Simulation summary

r2SCAN+rVV10 predicts that a film of Bi(0001) on B-ended aluminium diboride-structured VB2(0001) has an ideal work of separation (W_sep) of 1.00 J/m^2, a W_adh (upper limit 2 × metal surface energy) of 0.62 J/m^2, a contact angle of 0 deg and an interlayer distance at the interface of 2.51 Å.
r2SCAN+rVV10 gives GeSb2Te4(0001) [R-3m] grown on Cs2TeCl6(111) [Fm-3m] a separation work of 0.20 J/m^2, a shortest nearest-neighbor distance across the interface of 3.77 Å and an interface dipole barrier of 0.20 eV.